Zr$_3$N (R$\bar{3}$c) by MACE-MPA-0 (machine-learned potential) → volume 18 Å³/atom
chalcopyrite MgSiP2 (I-42d), Bi substituting for Mg, 1 in 16 by DFT-HSE06 → calculated largest E$_g$ near the Fermi energy 0.983 eV, calculated energy separation between the highest filled and lowest empty states 0.000 eV [lab value: undoped MgSiP2 (chalcopyrite, I-42d): band gap 2.03 eV (298 K, pseudodirect, E perpendicular to c, photoconductivity)]
AuCu$_5$AgIn$_2$ (Cm) by DFT-PBEsol → enthalpy of formation 0.0 eV/atom
YNiAl3 (Pnma), (001) surface, 5.3 Å film by DFT-HSE06 → electronic density of states near the Fermi level (within about 0.2 eV) 0.436 states/eV per atom
UBiTe (P4/nmm), (001) surface, 8.9 Å film by DFT-HSE06 → electronic density of states near the Fermi level (within about 0.2 eV) 0.379 states/eV per atom, spin polarization ratio near the Fermi energy 70.88 %, largest on-site spin moment 2.756 μ_B
(001)-oriented Pd$_2$InSb surface (P2$_1$/c), film thickness 15.4 Å by DFT-HSE06 → workfunction 4.4 eV
Mg2Pb2Se3Te (P1) by PET-MAD-S 1.6 (machine-learned potential) → K$_0$ 41 GPa
MgSc$_5$Ni$_4$ (P4/mmm) by DFT-PBEsol → K$_0$ 87 GPa